First-principles data

Q: What does r²SCAN+rVV10 give for wurtzite AlN co-doped with Ca (8.33% of cation sites) and Hf (8.33% of cation sites) ((0001) layer biaxially strained by +1%, one Al$_{40}$Ca$_{4}$Hf$_{4}$N$_{48}$ quasirandom cell, no configurational averaging)?
A: The density ρ is 4.008 g/cm^3, the effective polar phonon frequency (⊥ c) is 605 1/cm and the effective polar phonon frequency along the c axis is 528 1/cm.

Q: What does r²SCAN+rVV10 give for tetragonal P42/nmc ZrO$_{2}$ (film constrained in plane to the (111) net of the polar phase, biaxially strained by -2%, in its own energetically favored orientation)?
A: The density ρ is 6.140 g/cm^3 and the effective polar phonon frequency ω$_{eff}$ is 213 1/cm.

Task: estimate the r²SCAN+rVV10 result for Hf$_{0.5}$Zr$_{0.5}$O$_{2}$:(Ge,Ti) in the polar Pca2₁ phase, on 3.12% and 3.12% of cation sites respectively (zero pressure, one Hf$_{15}$Zr$_{15}$GeTiO$_{64}$ SQS).
Answer: density ρ 8.078 g/cm^3 and effective polar phonon frequency ω$_{eff}$ 295 1/cm

Task: estimate the rev-vdW-DF2 result for solid Zr(C9H13)(C5H5)Cl2 (C9H13 has SMILES CCCCc1ccc[cH-]1) (molecular crystal, space group Pna21, 4 formula units per primitive cell).
Answer: mass density 1.602 g/cm^3, shortest lattice parameter 6.576 Å, intermediate unit cell dimension 10.425 Å and longest cell axis length 21.068 Å

Task: estimate the DFT-PBEsol result for antisite mixing between the sublattices of OsSi (#221) (LRO parameter 0.75, ordered = 1, random = 0) (remark: the lattice partly rebuilt itself on relaxing).
Answer: density ρ 13.7 g/cm^3 and volume dilatation referred to a perfect lattice of as many sites (uncertain by no less than 0.5 percentage points) 4.1 %

Q: What does r²SCAN+rVV10 give for Hf$_{0.5}$Zr$_{0.5}$O$_{2}$, tetragonal, S.G. P42/nmc, 6.25% of cation sites occupied by Ge (polar-phase (111) in-plane lattice, ε$_{∥}$ = +2%, this phase in its lowest-energy epitaxial orientation, single quasirandom Hf$_{15}$Zr$_{15}$Ge$_{2}$O$_{64}$ supercell) (remark: the tetragonal cell is distorted, and is tetragonal only on average)?
A: The density ρ is 8.002 g/cm^3 and the effective polar phonon frequency ω$_{eff}$ is 251 1/cm.

Q: What does r²SCAN+rVV10 give for aluminum and silicon co-doped monoclinic ZrO$_{2}$ (P21/c) on 6.25% and 3.12% of cation sites respectively, with 1.56% of O sites vacant for charge compensation (zero pressure, one Zr$_{29}$Al$_{2}$SiO$_{63}$ SQS) (remark: the monoclinic phase is strongly distorted)?
A: The density ρ is 5.586 g/cm^3 and the effective polar phonon frequency ω$_{eff}$ is 350 1/cm.

Q: What does r²SCAN+rVV10 give for ZrO$_{2}$ in the monoclinic P21/c phase with Ce on 6.25% of cation sites, the dopants occupying adjacent cation planes in turn, planes perpendicular to the polar-phase b axis (Zr$_{30}$Ce$_{2}$O$_{64}$ periodic cell, no epitaxial constraint, relaxed lattice)?
A: The density ρ is 5.915 g/cm^3 and the effective polar phonon frequency ω$_{eff}$ is 340 1/cm.

Q: What does r²SCAN+rVV10 give for Hf$_{0.5}$Zr$_{0.5}$O$_{2}$:Sc,P (3.12 and 3.12 cat%, respectively) in the monoclinic P21/c phase (zero pressure, one Hf$_{15}$Zr$_{15}$ScPO$_{64}$ SQS)?
A: The density ρ is 7.680 g/cm^3 and the effective polar phonon frequency ω$_{eff}$ is 345 1/cm.

Q: What does r²SCAN+rVV10 give for monoclinic ZrO$_{2}$ (space group P21/c) with 6.25% Si on the cation sublattice, the dopants stacked plane by plane in adjacent cation planes perpendicular to the c axis of the polar phase (Zr$_{30}$Si$_{2}$O$_{64}$ periodic cell, no epitaxial constraint, relaxed lattice) (remark: the monoclinic phase is strongly distorted)?
A: The density ρ is 5.653 g/cm^3 and the effective polar phonon frequency ω$_{eff}$ is 353 1/cm.

Task: estimate the r²SCAN+rVV10 result for wurtzite AlN with Y on 8.33% of the cation sites, with the dopants filling adjacent basal planes in turn (stress-free, Al44Y4N48 cell).
Answer: density ρ 3.511 g/cm^3, effective polar phonon frequency (⊥ c) 634 1/cm and effective polar phonon frequency along the c axis 587 1/cm

Task: estimate the r²SCAN+rVV10 result for t-phase ZrO$_{2}$ (P42/nmc) with 6.25% Y (cation-site basis) and 1.56% compensating O vacancies (O-site basis) (polar-phase (001) in-plane lattice, ε$_{∥}$ = -2%, this phase in its lowest-energy epitaxial orientation, single quasirandom Zr$_{30}$Y$_{2}$O$_{63}$ supercell).
Answer: density ρ 6.154 g/cm^3 and effective polar phonon frequency ω$_{eff}$ 253 1/cm